BEEF-vdW run on tetragonal Ba₂AuAg₃Ge₄ [P4̄m2] finished: mean atomic volume = 24.3 Å^3/atom